Calculated properties

Q: What does r²SCAN ΔSCF on r²SCAN+rVV10 geometries give for a surface Cu atom (bonded to 9 Cu, and to W of the adsorbate; 0.1 Å below the adsorbate-free surface's top heavy atom) beside the adsorbed product of the step WCl4* → WCl3* + Cl* (earlier: WCl5 dissociates at its bond to Cl) on bare (111)-oriented copper surface (adsorbed at a surface density of 1.14 × 10¹⁴ per cm²) (remark: its lab check passed, but had no case like this; the product may have lower forms)?
A: The EB(Cu 2p3/2) (EF = 0, calibrated to one experimental line) is 933.06 eV, the ΔBE(Cu 2p3/2) vs. the substrate peak is 0.26 eV, the initial-state term of ΔEB(Cu 2p3/2) relative to the substrate line is 0.51 eV and the final-state component of the Cu 2p3/2 CLS (referenced to the substrate line) is -0.25 eV.

Q: What does r²SCAN ΔSCF on r²SCAN+rVV10 geometries give for a surface Cu atom (bonded to O, and to N of the adsorbate; 0.3 Å below the adsorbate-free surface's top heavy atom) beside intact adsorbed SiMe2(NMe2)2 on clean Cu2O(111) surface (adsorbed at a surface density of 0.81 × 10¹⁴ per cm²) (remark: its lab check passed, but had no case like this; another termination may be more stable; the surface is metastable, as it has a lower form; its calibration, in a metal, may not carry over; less sure for a transition metal in a compound)?
A: The Cu 2p3/2 core ionization energy (relative to the vacuum level of the surface with no adsorbate, calibrated using one experimental peak) is 937.73 eV.

Task: estimate the RPBE ΔSCF on r²SCAN+rVV10 geometries result for a Cu atom (in C5H7CuO2; bonded to O, and to 3 Al of the surface) of the adsorbed product of the step Cu(acac)2 → Cu(acac)* + acac* on bare (111)-oriented aluminum surface (adsorbed at a surface density of 0.91 × 10¹⁴ per cm²) (remark: its lab check passed, but had no case like this; its calibration, in a metal, may not carry over; the product may have lower forms; less sure for a transition metal in a compound).
Answer: EB(Cu 2p3/2) (EF = 0, calibrated to one experimental line) 932.99 eV

Q: What does r²SCAN ΔSCF on r²SCAN+rVV10 geometries give for a Cu atom (in C5H7CuO2; bonded to 2 O, and to 3 Ir of the surface) of the adsorbed product of the step Cu(acac)2 → Cu(acac)* + acac* on bare (111)-oriented iridium surface (adsorbed at a surface density of 0.98 × 10¹⁴ per cm²) (remark: its lab check passed, but had no case like this; its calibration, in a metal, may not carry over; the product may have lower forms; less sure for a transition metal in a compound)?
A: The EB(Cu 2p3/2) (EF = 0, calibrated to one experimental line) is 931.64 eV.